DFT results

## BiGaAlAs3 in C2221
MACE-MPA-0 (machine-learned potential) results
remark: without LO-TO splitting
highest-frequency Γ mode without LO–TO splitting: 296 cm^-1

## MgLa2Y in P4mm
DFT (PBEsol) results
elastic stiffness constant C13: 29.27 GPa
elastic stiffness constant C33: 42.58 GPa
elastic stiffness constant C44: 34.90 GPa
polarization-averaged intraband plasma energy: 3.474 eV
intraband plasma frequency ωp (E ∥ ab): 3.644 eV
Drude plasma energy ħω_p along the c axis: 3.106 eV

## In2AlPTe3 in Cm
r2SCAN meta-GGA results
theoretical density: 5.085 g/cc
mean nearest-neighbour distance: 2.601 Å
cell length a: 14.24 Å
lattice parameter b: 4.208 Å
length of lattice vector c: 7.394 Å
interaxial angle β in the conventional cell: 98.92 deg

## 2H-silver aluminium oxide, +3% axial strain in the [0001] direction
DFT (PBEsol) results
theoretical lowest direct bandgap: 2.106 eV

## BaPt₄In in #216
SCAN+rVV10 results
formation energy: -0.6 eV per atom

## Mg5SSe3Te in R3m
r2SCAN meta-GGA results
theoretical lowest direct bandgap: 2.096 eV

## Be₃ZnTe₄ in #215
r2SCAN meta-GGA results
average volume per atom: 24 A^3/atom

## Mg3ZnTe4 in P-43m
r2SCAN+D3(BJ)-ATM results
theoretical lowest direct bandgap: 2.462 eV

## ordered Ga₀.₅Al₀.₅N in #59, at a pressure of 2 GPa
r2SCAN meta-GGA results
cell length a: 2.915 Å
lattice parameter b: 4.118 Å
length of lattice vector c: 5.840 Å
theoretical density: 5.909 g/cc
mean nearest-neighbour distance: 2.032 Å
shortest center-to-vertex distance in the Al coordination polyhedron: 2.015 Å

## TaV₂CN₂ in #8, same cell size and shape as TaNb₂CN₂
DFT (PBEsol) results
electronic density of states near the Fermi level (within about 0.2 eV): 0.742 states/eV per atom
polarization-averaged intraband plasma energy: 2.948 eV
direction-averaged resistivity scaling figure of merit (ρ0λ): 13.03 10⁻¹⁶ Ω m²

## Rb₃AgTe in #176
HSE12s results
average volume per atom: 46 A^3/atom

## Cd₂B in #164
OFR2 results
electronic density of states near the Fermi level (within about 0.2 eV): 0.324 states/eV per atom

## TaMoIr2 in Cmmm
r2SCAN meta-GGA results
electronic density of states near the Fermi level (within about 0.2 eV): 0.705 states/eV per atom
Fermi-surface average of vF: 5.449 10⁵ m/s

## GaAl2N3 in P-3m1, +2% uniaxial strain along [11-20]
r2SCAN meta-GGA results
elastic strain energy: 5.167 meV per atom
axial stress under uniaxial loading (tensile positive): 9.564 GPa

## GeHfO₃ in #11
HSE06 hybrid DFT results
theoretical lowest direct bandgap: 3.591 eV

## RbCl₂ in #12
r2SCAN meta-GGA results
remark: without LO-TO splitting
highest-frequency Γ mode without LO–TO splitting: 369 cm^-1